| crystal | space group | system | method | remark | result |
|---|---|---|---|---|---|
| ZnInGaO4 | R3m | interstitial Li, ordered model, charge +1, no free-carrier scattering, 1e20 defects/cm³ | r2SCAN + T-matrix and Boltzmann transport | this method missed its lab check on dopants that give free carriers; the defect's scattering is probably a little low; the real, disordered material conducts heat much less well | avg. phonon-defect relaxation rate 1/τ_def (f = 0.5 THz) 0.016 ns⁻¹; avg. phonon-defect relaxation rate 1/τ_def (f = 1 THz) 0.27 ns⁻¹; avg. phonon-defect relaxation rate 1/τ_def (f = 1.5 THz) 1.8 ns⁻¹ |
| 4H-SiC | - | Al interstitial, 4H host, 1×10²⁰ defects per cm³ in charge state +1, scattering by free electrons and holes omitted | HSE06 (partly with r2SCAN force constants) + T-matrix and Boltzmann transport | the same calculation in r2SCAN missed its lab check on dopants that give free carriers; the defect's scattering is probably a little low; from a small supercell, whose images affect the defect strongly | avg. phonon-defect relaxation rate 1/τ_def (f = 2 THz) 0.30 ns⁻¹; avg. phonon-defect relaxation rate 1/τ_def (f = 3 THz) 1.8 ns⁻¹; avg. phonon-defect relaxation rate 1/τ_def (f = 4 THz) 8.2 ns⁻¹; avg. phonon-defect relaxation rate 1/τ_def (f = 6 THz) 140 ns⁻¹; avg. phonon-defect relaxation rate 1/τ_def (f = 8 THz) 150 ns⁻¹; avg. phonon-defect relaxation rate 1/τ_def (f = 12 THz) 190 ns⁻¹ |
| beta-Ga2O3 | C2/m | substitutional Rh on the Ga site, octahedral Ga position, charge q = 0, defect density 1e20 cm⁻³ | r2SCAN + T-matrix and Boltzmann transport | this method missed its lab check | avg. phonon-defect relaxation rate 1/τ_def (f = 1.5 THz) 0.46 ns⁻¹; avg. phonon-defect relaxation rate 1/τ_def (f = 2 THz) 1.5 ns⁻¹; avg. phonon-defect relaxation rate 1/τ_def (f = 3 THz) 5.6 ns⁻¹; avg. phonon-defect relaxation rate 1/τ_def (f = 4 THz) 19 ns⁻¹; avg. phonon-defect relaxation rate 1/τ_def (f = 6 THz) 28 ns⁻¹ |